Simulation summary

| crystal | space group | functional | remark | mixing energy relative to SnCSi6 and PbCSi6 in the R3m structure [meV per atom] |
|---|---|---|---|---|
| SnPbC2Si12 | #160 | PBEsol | doubtful: it includes the strain energy of another functional's geometry | 0.232 |